IrBaK2O4 [I-4m2], (001)-plane biaxial strain: +2% / PBEsol / net magnetic moment: 0.0 μB per atom
V3W3RhGa [R3] / PET-OMat-S (machine-learned potential) / volume: 15 Å³ per atom
CrAg2O2 [P-3m1], 120° spiral magnetic order / HSE06 / net magnetic moment: 0.0 μB per atom
HgLaSbS [R-3m] / r2SCAN / calculated band gap: 0.0 eV